Within GW (G0W0@r2SCAN), AgMnInS3 in P1 (+2% biaxial strain in the (001) plane, other dimensions held) is found to have a computed band gap of 1.48 eV.
Within HSE06+D3, LuAlBr5Cl in P1 is found to have a computed band gap of 4.91 eV.
Ti3Ga2 in R-3m was studied in PET-OMat-S (machine-learned potential), where its G_VRH equals 38.62 GPa, its polycrystalline Young's modulus (Hill) equals 104.2 GPa, its elastic tensor component C11 equals 191.6 GPa, its elastic tensor component C12 equals 95.59 GPa, its elastic tensor component C13 equals 65.02 GPa and its elastic tensor component C33 equals 197.1 GPa.
Within DFT-HSE06, fluorite-type CoSi2 (+2% biaxial strain in the (110) plane) is found to have a density of states within about 0.2 eV of the Fermi energy of 0.273 states/eV per atom and a mean magnitude of the group velocity on the Fermi surface of 9.267 10⁵ m/s.
Within PET-MAD-S 1.6 (machine-learned potential), BaSrLa2Ag8 in Immm (remark: without LO-TO splitting) is found to have a maximum zone-center phonon frequency (no LO-TO splitting) of 153 1/cm.
BaPtGa2 in R-3m was studied in DFT-PBEsol (remark: without LO-TO splitting), where its maximum zone-center phonon frequency (no LO-TO splitting) equals 187 1/cm.
Within DFT-PBEsol, ordered Al0.4Ga0.6P0.8Sb0.2 in R3m is found to have an E_f of -0.37 eV atom⁻¹.
Within DFT-r2SCAN, VNi6In in P4/mmm (remark: doubtful) is found to have an ab-plane electron-phonon resistivity at 300 K of 16.40 μΩ·cm, a ρph(300 K) along c of 15.85 μΩ·cm, an electron-phonon coupling constant λ of 0.051 and an electronic mean free path ℓ at 300 K of 32.61 nm.
TaSi in Cmcm was studied in r2SCAN+rVV10+SOC, where its volume per atom equals 15.0 Å3/atom.
Cs2Ag2HfSe4 in C222 was studied in DFT-HSE06, where its E_f equals -1.14 eV atom⁻¹.
Within BEEF-vdW, LaCo2B2 in I4/mmm (remark: without LO-TO splitting) is found to have a maximum zone-center phonon frequency (no LO-TO splitting) of 582 1/cm.
Within HISS, TiRh2 in Cmmm is found to have a frequency of the lowest Γ-point optical mode (negative values denote imaginary frequencies) of 95.35 1/cm.
InGa3P2Bi2 in P-4m2 was studied in PET-OMAD-S (machine-learned potential) (remark: without LO-TO splitting), where its maximum zone-center phonon frequency (no LO-TO splitting) equals 310 1/cm.
Within DFT-r2SCAN, Al4Pb in I4/m is found to have a computed band gap of 0.00 eV.
In5AlN3P3 in P3m1 was studied in TM, where its E_f equals -0.06 eV atom⁻¹.
Fr2Na3Br2Cl3 in Cm was studied in PET-MAD-S 1.6 (machine-learned potential), where its E_f equals -2.01 eV atom⁻¹.
Within DFT-PBEsol, CsLiSO4 in F-43m is found to have a static dielectric constant ε0 of 6.2.
TaNiP in P6_3/mmc (on the lattice of HfNiP) was studied in DFT-PBEsol (remark: doubtful: two programs disagree under PBEsol), where its basal-plane ρλ equals 40.06 10⁻¹⁶ Ω m².
Within DFT-PBEsol, ReMo2Mn in F-43m (remark: not the ground state) is found to have a net magnetization of 0.50 μB/atom.
Within DFT-PBEsol, La2Co2O3S2 in I4/mmm (remark: not the ground state) is found to have a volume per atom of 14.9 Å3/atom.
ordered ZnS0.5Te0.5 in R3m (+1.8% shear strain between [0001] and [1-100]) was studied in DFT-r2SCAN (remark: without LO-TO splitting), where its maximum zone-center phonon frequency (no LO-TO splitting) equals 326 1/cm.
SrZn2PbTeSe3 in Pm was studied in DFT-HSE06, where its frequency of the lowest Γ-point optical mode (negative values denote imaginary frequencies) equals 37.60 1/cm.
Within DFT-PBEsol, SnSi7C8 in F-43m is found to have a volume per atom of 11.0 Å3/atom.
Li2ThBr6 in P-31m was studied in BEEF-vdW, where its E_f equals -1.87 eV atom⁻¹.
AgSe2O5 in C2/c was studied in rVV10, where its volume per atom equals 15.4 Å3/atom.
Within DFT-HSE06, YNaSTe in R3m is found to have a volume per atom of 27.8 Å3/atom.
Within PET-MAD-S 1.6 (machine-learned potential), ordered In0.4Ga0.6P0.8Sb0.2 in R3m (+1.6% biaxial strain in the (0001) plane, other dimensions held) (remark: without LO-TO splitting) is found to have a maximum zone-center phonon frequency (no LO-TO splitting) of 362 1/cm.
ordered Cd0.75Zn0.25S0.5Te0.5 in R3m was studied in Stillinger-Weber (force field), where its bulk modulus K equals 54 GPa.
Cu3Te2 in P-3m1 (on the lattice of Ag3Te2) was studied in DFT-r2SCAN, where its bulk resistivity × MFP, c direction equals 24.59 10⁻¹⁶ Ω m².
Within DFT-r2SCAN, CuAuHgSiSe4 in I-4 is found to have an E_f of -0.26 eV atom⁻¹.
ordered Zn2Sn0.5Ge0.5O4 in C2/m was studied in DFT-HSE06, where its volume per atom equals 11.1 Å3/atom.
Within DFT-PBEsol, Rb2TeI6 in Fm-3m is found to have a computed lowest direct band-gap energy E_dir of 1.487 eV.